{"compound": "orthorhombic InIrSr2", "space_group": "Amm2, No. 38", "method": "DFT (r2SCAN)", "density of electronic states at ε_F [per eV per atom]": 0.47}
{"compound": "Y2Ga3Ge2", "space_group": "C2/m", "method": "DFT (r2SCAN)", "density of electronic states at ε_F [per eV per atom]": 0.28}
{"compound": "rhombohedral Ag3Mg3Sc2", "space_group": "R3m, No. 160", "method": "DFT (r2SCAN)", "density of electronic states at ε_F [per eV per atom]": 0.67}
{"compound": "tetragonal La2P2Rh5", "space_group": "P4/mmm, No. 123", "method": "DFT (r2SCAN)", "density of electronic states at ε_F [per eV per atom]": 0.26}
{"compound": "monoclinic MnN6Zr5", "space_group": "C2/m, No. 12", "method": "DFT (r2SCAN)", "density of electronic states at ε_F [per eV per atom]": 0.29}
{"compound": "orthorhombic Co3NbTi2", "space_group": "Imma, No. 74", "method": "DFT (r2SCAN)", "density of electronic states at ε_F [per eV per atom]": 0.55}
{"compound": "tetragonal CaSbZr", "space_group": "P4/nmm, No. 129", "method": "r2SCAN+rVV10", "density of electronic states at ε_F [per eV per atom]": 0.27}
{"compound": "rocksalt SYb", "space_group": "Fm-3m, No. 225", "method": "DFT (r2SCAN)", "density of electronic states at ε_F [per eV per atom]": 0.51}
{"compound": "Zr2Ti2C3", "space_group": "C2/m", "method": "DFT (r2SCAN)", "density of electronic states at ε_F [per eV per atom]": 0.38}
{"compound": "Mg3NiRh2", "space_group": "Cmmm", "method": "DFT (r2SCAN)", "density of electronic states at ε_F [per eV per atom]": 0.41}
{"compound": "orthorhombic AuLa2Zn3", "space_group": "Fmmm, No. 69", "method": "DFT (r2SCAN)", "density of electronic states at ε_F [per eV per atom]": 0.76}
{"compound": "La5Ru2Ge", "space_group": "I4/mcm", "method": "DFT (r2SCAN)", "density of electronic states at ε_F [per eV per atom]": 0.93}